Simulation summary

the reaction HCHO* → HCO* + H* on Ru(0001) precovered with 9.8 CO per nm², 1.02 nm² cell / rev-vdW-DF2 / TS C···H distance (bond cleavage) 1.55 Å / magnitude of the TS imaginary frequency with the slab atoms held fixed 571 cm⁻¹ / net Bader charge on the adsorbate in the activated complex -0.40 e / ZPE correction to the forward barrier -0.14 eV
reaction Mo((CH3)3CN)2Cl2* → Mo(CH3C(CH2)(CH3)N)((CH3)3CN)Cl2* + H* on Mo(110) precovered with 9.1 NH per nm², 1.75 nm² cell / rev-vdW-DF2 (remark: the layer has a lower arrangement that the search missed; the layer rearranges into a higher form than its reference, and a lower one may exist) / TS C···H distance (bond cleavage) 1.53 Å / magnitude of the TS imaginary frequency with the slab atoms held fixed 923 cm⁻¹ / net Bader charge on the adsorbate in the activated complex -1.95 e / ZPE correction to the forward barrier -0.15 eV